Computed values

According to r2SCAN+rVV10, Y7C2Bi3 (space group Cmmm) has a net magnetic moment of 0.00 μB/atom.